Computed values

At the r2SCAN meta-GGA level, an O atom (bonded to 1 In, 2 Ga and 1 Zn; 3.19 Å from the defect) at an O vacancy holding one H (charge +1; as H on metal; the missing O was bonded to 2 Ga and 2 Zn; nearest metals Zn at 1.6 Å, Zn at 2.2 Å, Ga at 2.3 Å, Ga at 2.6 Å and Ga at 3.5 Å) in amorphous InGaZnO4 (cooled at 3 K/ps) (remark: not checked against measurements; a learned potential made the glass; without the cell's charged background, about 0.2 eV higher per unit of positive charge; with the core hole its sign may differ) shows an initial-state oxygen 1s core-electron binding energy minus its mean value in the film without defects of 0.21 eV and an initial-state O 1s core-level binding energy shift relative to the same atom in the defect-free structure of 0.20 eV. According to transition-state theory on rev-vdW-DF2//r2SCAN+rVV10 (no better than guessing on published processes), the initial uptake of tetrakis(dimethylamido)hafnium after the inhibitor bis(dimethylamino)dimethylsilane (100 Pa; a full layer wherever it stays) on bare W(110) versus methylated amorphous SiO2 (a model of SiOCH), with 2.8 Si-CH3 and 1.4 OH per nm² (precursor at 10 Pa) (remark: this method missed its lab check on sticking probabilities; first steps on ideal surfaces, not a film's selectivity; one patch of a glass that a learned potential made; the slab may have a lower form; this approach missed its lab check on selectivity; uptake on SiOCH is rough; uptake on W(110) may be too high) has a log10 of the uptake rate ratio of W(110) to SiOCH at 150 °C of -13.7, a log10 of the uptake rate ratio of W(110) to SiOCH at 250 °C of -11.4 and a log10 of the uptake rate ratio of W(110) to SiOCH at 350 °C of -9.8. According to r2SCAN+rVV10, Hf(NMe2)4 adsorbed on Ge(100)-(2×1), with one Cl on each dimer atom (coverage 0.78 per nm², intact) (remark: the gap nearly closes, so it's sensitive to the cell and method; at best metastable, as a reacted form is lower in r2SCAN+rVV10) has a shortest nonbonded Hf···Cl distance between adsorbate Hf and surface Cl of 4.03 Å and a maximum change in Hf–N bond length upon adsorption of 0.016 Å. At the ωB97M-V//ωB97X-D3(BJ) level, the pre-reactive complex for the oxidative addition reaction Mo(CO)5 + H2O → MoH(OH)(CO)5 in the gas phase (singlet) (remark: not checked against measurements) shows a H(298 K) − ΣH(free reactants, 298 K) of -74.7 kJ/mol.